First-principles data

Within HSE06, ClCsF2 (#166) is found to have a computed band gap of 5.74 eV. Na4InBr5 (I4/mmm) was studied in r2SCAN+rVV10, where its volume per atom equals 28.2 Å³/atom. Within r2SCAN, orthorhombic N2SnZn (#33) is found to have a net magnetization of 0.00 Bohr magnetons per atom. Within r2SCAN, S8Ta3W (#194) is found to have a minimum principal-axis plasma energy ħω_p,min of 0.50 eV, a solar absorptivity of a planar surface of 70 %, a quasi-static Q_LSPR (−ε1/ε2) at 633 nm of 0.00, an optical reflectivity at a wavelength of 633 nm of 22 %, a visible light transmittance of a film 10 nm thick of 73 % and a reflectance contrast between polarisations at 633 nm of 9 points.